Calculated properties

formula  space group  system  method  remark  result
m-HfO2  -  carbon on the oxygen site neighboring lanthanum on the hafnium site, charge -2, spin 1/2, on the O site with 4 Hf at a mean 2.20 Å, about C1 symmetry, nucleus: O with 4 Hf at 2.09 to 2.34 Å, 2.65 Å from the atom with the most spin  hybrid DFT (HSE06)  -  isotropic ¹⁷O hyperfine constant A_iso -19.1 MHz; anisotropic part b of the ¹⁷O hyperfine interaction (A∥ = a_iso + 2b) -4.60 MHz; spin density integrated over the atom's Voronoi cell 0.032 electrons; s contribution to the site's PAW-sphere spin magnetisation 0.002 electrons; p-orbital spin population in the atom's PAW sphere 0.021 electrons
alpha-Al2O3  R-3c  germanium on the aluminum site neighboring yttrium on the aluminum site, charge 0, spin 1/2, about C3 symmetry, nucleus: O with 3 Al at 1.84 to 1.96 Å and 1 Ge at 1.98 Å, 1.98 Å from the atom with the most spin, mean of 3 alike  r2SCAN on HSE06 geometries  this charge is never the stable one; in a test radical the isotropic part was over 25% off the all-electron value  isotropic ¹⁷O hyperfine constant A_iso -132 MHz; anisotropic part b of the ¹⁷O hyperfine interaction (A∥ = a_iso + 2b) -18.8 MHz